* InRb2Ge4As7 (space group Cm): DFT-HSE06 (remark: k-mesh untested) Tr(κ_L)/3 of the isotope-pure crystal at 300 K from the phonon Boltzmann equation with HSE06 1.29 W m-1 K-1
* Bi2BaO4 (space group C2/m): HSE06+D3 Tr(κ_L)/3 of the isotope-pure crystal at 300 K from the phonon Boltzmann equation with HSE06 2.74 W m-1 K-1
* Hg2ZnS3 (space group Cmc21), temperature: 300: DFT-HSE06 Tr(κ_L)/3 of the isotope-pure crystal at 300 K from the phonon Boltzmann equation with HSE06 1.45 W m-1 K-1, four-phonon scattering fraction for heat-carrying phonons at 300 K (BTE, HSE06) 31.5 %, phonon MFP at 50% of cumulative κ_L at 300 K from the HSE06 Boltzmann transport equation 87.7 nm
* wurtzite-stannite HgCu2SiS4, temperature: 300: DFT-HSE06 Tr(κ_L)/3 of the isotope-pure crystal at 300 K from the phonon Boltzmann equation with HSE06 1.82 W m-1 K-1, four-phonon scattering fraction for heat-carrying phonons at 300 K (BTE, HSE06) 23.3 %, phonon MFP at 50% of cumulative κ_L at 300 K from the HSE06 Boltzmann transport equation 122.2 nm
* HAsO3 (space group P21/c): HSE06+D3 Tr(κ_L)/3 of the isotope-pure crystal at 300 K from the phonon Boltzmann equation with HSE06 6.69 W m-1 K-1
* InScS3 (space group Cmc2_1): HSE06+D3 Tr(κ_L)/3 of the isotope-pure crystal at 300 K from the phonon Boltzmann equation with HSE06 5.56 W m-1 K-1
* painite (CaAl9ZrO18B), temperature: 300: DFT-HSE06 Tr(κ_L)/3 of the isotope-pure crystal at 300 K from the phonon Boltzmann equation with HSE06 6.36 W m-1 K-1, four-phonon scattering fraction for heat-carrying phonons at 300 K (BTE, HSE06) 4.0 %, phonon MFP at 50% of cumulative κ_L at 300 K from the HSE06 Boltzmann transport equation 28.7 nm